First-principles data

Formula; Case; Theory; Remark; a_iso(²⁷Al) [MHz]; ²⁷Al anisotropic hyperfine constant b (A∥ = a + 2b) [MHz]
wurtzite aluminium nitride; Cd dopant on an Al site, charge +1, spin 1, about C1 symmetry, nucleus: Al with 4 N at 1.88 to 1.89 Å, 3.81 Å from the atom with the most spin; r2SCAN on HSE06 geometries; "rough, as it's sensitive to the k-mesh; the isotropic part lacks core polarization"; -8.00; 0.76